Simulation summary

compound, case, method, remark, result
polar orthorhombic (Pca21) HfO2 with La on 3.12% of the cation sites and F on 1.56% of the anion sites, "cell relaxed to zero stress, single Hf31LaO63F SQS, all units switched together through Pbcm, oxygen penetrating the cation planes", r2SCAN+rVV10, -, V‡ per cation site 32.78 Å³; calculated E_gap (at the transition state) 4.8 eV
antipolar Pbca phase of ZrO2, "in-plane cell vectors of the polar phase's (001) plane scaled by -3% biaxial strain, own orientation of lowest energy", r2SCAN+rVV10, -, average volume per cation 33.28 Å³; half the trace of the in-plane stress tensor (tensile positive) -3.3 GPa
tetragonal (P42/nmc) HfO2, "clamped to the polar phase's (101) plane at -2% biaxial strain, in its own lowest orientation", r2SCAN+rVV10, -, average volume per cation 32.41 Å³; half the trace of the in-plane stress tensor (tensile positive) -7.7 GPa
Ti-doped polar orthorhombic Hf0.5Zr0.5O2 (Pca2₁) with Ti on 6.25% of cation sites, "(111) film, εxx = εyy = +2%, single SQS cell (Hf15Zr15Ti2O64), lowest unconstrained switching pathway found, 32 f.u. switched", r2SCAN+rVV10, -, V‡ per cation site 33.76 Å³; calculated E_gap (at the transition state) 3.7 eV
"polar orthorhombic (Pca21) ZrO2 with Gd on 6.25% of the cation sites, Ce on 3.12% of the cation sites and compensating vacancies on 1.56% of the O sites", "stress-free, one quasi-random Zr29Gd2CeO63 cell, lowest unconstrained path found for polarization reversal in 32 formula units", r2SCAN+rVV10, 4f levels left out, V‡ per cation site 34.64 Å³; calculated E_gap (at the transition state) 2.2 eV
"HfO2:(Gd,Ta) in the polar Pca2₁ phase, on 12.5% and 12.5% of cation sites respectively", "0 GPa, one Hf24Gd4Ta4O64 quasirandom supercell, lowest of the unconstrained ferroelectric switching paths found, 32 formula units", r2SCAN+rVV10, 4f levels left out, V‡ per cation site 34.00 Å³; calculated E_gap (at the transition state) 4.3 eV
monoclinic (P21/c) Hf0.5Zr0.5O2 with Y on 6.25% of the cation sites and compensating vacancies on 1.56% of the O sites, "clamped to the polar phase's (001) plane at -1% biaxial strain, in its own lowest orientation, one quasi-random Hf15Zr15Y2O63 cell", r2SCAN+rVV10, -, average volume per cation 34.44 Å³; half the trace of the in-plane stress tensor (tensile positive) -5.5 GPa
"Pca2₁ Hf0.5Zr0.5O2 with 6.25% Ga on cation sites, compensated by vacancies on 1.56% of O sites", "film orientation (111), biaxial strain -1%, one Hf15Zr15Ga2O63 SQS, switching path: uniform, via tetragonal", r2SCAN+rVV10, the tetragonal structure is distorted, V‡ per cation site 33.41 Å³; calculated E_gap (at the transition state) 4.0 eV
"Hf0.5Zr0.5O2, polar orthorhombic phase (Pca21)", "(111) film, +3% biaxial strain, Hf16Zr16O64 SQS cell, homogeneous polarization switching via Pbcm with O crossing the cation planes", r2SCAN+rVV10, -, V‡ per cation site 34.05 Å³; calculated E_gap (at the transition state) 4.5 eV
sphalerite-type GaN with La occupying 16.7% of the cation sublattice, "unstressed, disorder represented by a single Ga40La8N48 quasirandom cell", r2SCAN+rVV10, -, average volume per cation 25.29 Å³
wz-AlN with a cation-site Gd concentration of 4.17%, "0 GPa, one Al46Gd2N48 quasirandom supercell, lowest of the unconstrained ferroelectric switching paths found, 48 formula units", r2SCAN+rVV10, 4f levels left out, V‡ per cation site 21.74 Å³; c/a ratio at the saddle point 1.618; calculated E_gap (at the transition state) 4.1 eV
wz-Al0.75Sc0.25N with a cation-site Y concentration of 4.17%, "0 GPa, one Al34Sc12Y2N48 quasirandom supercell, lowest of the unconstrained ferroelectric switching paths found, 48 formula units", r2SCAN+rVV10, -, V‡ per cation site 23.29 Å³; c/a ratio at the saddle point 1.545; calculated E_gap (at the transition state) 3.1 eV
"Ca-substituted Pbca Hf0.5Zr0.5O2 (antipolar orthorhombic), Ca/(all cations) = 3.12%, compensating O vacancy site fraction = 1.56%", "Zr16Hf15CaO63 SQS supercell, one configuration, matched to the polar phase's (001) plane at +2% biaxial strain, own lowest-energy orientation", r2SCAN+rVV10, -, average volume per cation 34.10 Å³; half the trace of the in-plane stress tensor (tensile positive) 6.4 GPa
"Mg-substituted Pbca Hf0.5Zr0.5O2 (antipolar orthorhombic), Mg/(all cations) = 3.12%, compensating O vacancy site fraction = 1.56%", "unstressed, disorder represented by a single Zr16Hf15MgO63 quasirandom cell", r2SCAN+rVV10, -, average volume per cation 33.28 Å³
polar orthorhombic (Pca21) ZrO2 with Cd on 6.25% of the cation sites and compensating vacancies on 3.12% of the O sites, "stress-free, one quasi-random Zr30Cd2O62 cell, uniform polarization reversal with the polar and spacer layers swapping roles", r2SCAN+rVV10, -, V‡ per cation site 34.26 Å³; calculated E_gap (at the transition state) 3.7 eV
wurtzite AlN with 16.7% Ca and 16.7% Ti on the cation sublattice, "(0001) growth plane, -3% biaxial strain, disorder represented by a single quasi-random Al32Ca8Ti8N48 supercell", r2SCAN+rVV10, -, average volume per cation 22.53 Å³; c/a ratio 1.661; mean u parameter 0.3761; half the trace of the in-plane stress tensor (tensile positive) -10.3 GPa
"layered hexagonal ZnO co-doped with 8.33 cat% Li and 8.33 cat% Ga, held flat", "unstressed, disorder represented by a single Zn40Li4Ga4O48 quasirandom cell", r2SCAN+rVV10, -, average volume per cation 22.09 Å³; c/a ratio 1.299
"ZrO2:(Sc,Nb) in the polar Pca2₁ phase, on 12.5% and 12.5% of cation sites respectively", "0 GPa, one Zr24Sc4Nb4O64 quasirandom supercell, lowest of the unconstrained ferroelectric switching paths found, 32 formula units", r2SCAN+rVV10, -, V‡ per cation site 33.59 Å³; calculated E_gap (at the transition state) 3.6 eV
"layered hexagonal AlN doped with 37.5 cat% Sc, held flat", "unstressed, disorder represented by a single Al30Sc18N48 quasirandom cell", r2SCAN+rVV10, -, average volume per cation 22.10 Å³; c/a ratio 1.245
antipolar orthorhombic (Pbca) HfO2 with Nd on 18.8% of the cation sites and compensating vacancies on 4.69% of the O sites, "stress-free, one quasi-random Hf26Nd6O61 cell", r2SCAN+rVV10, the antipolar phase is strongly distorted, average volume per cation 34.66 Å³
zirconium-substituted tetragonal HfO2 (P42/nmc) with a cation doping level of 25% and sequential dopant filling of adjacent cation layers parallel to (100) of the ferroelectric phase, "relaxed lattice, Hf24Zr8O64 simulation cell", r2SCAN+rVV10, -, average volume per cation 33.11 Å³
antipolar orthorhombic Pbca Hf0.5Zr0.5O2 with a germanium cation fraction of 6.25%, "Hf15Zr15Ge2O64 SQS supercell, one configuration, matched to the polar phase's (111) plane at +2% biaxial strain, own lowest-energy orientation", r2SCAN+rVV10, -, average volume per cation 33.81 Å³; half the trace of the in-plane stress tensor (tensile positive) 7.6 GPa
"Pca2₁ HfO2 with 6.25% Al on cation sites, compensated by vacancies on 1.56% of O sites", "(001) growth plane, -1% biaxial strain, disorder represented by a single quasi-random Hf30Al2O63 supercell", r2SCAN+rVV10, -, "average volume per cation 32.38 Å³; average anion off-centering along the polar direction, relative to the fluorite sites 0.252 Å; half the trace of the in-plane stress tensor (tensile positive) -4.5 GPa"
wz-GaN with a cation-site Lu concentration of 16.7%, "(0001) growth plane, +1% biaxial strain, disorder represented by a single quasi-random Ga40Lu8N48 supercell", r2SCAN+rVV10, -, average volume per cation 24.43 Å³; c/a ratio 1.573; mean u parameter 0.3847; half the trace of the in-plane stress tensor (tensile positive) 3.4 GPa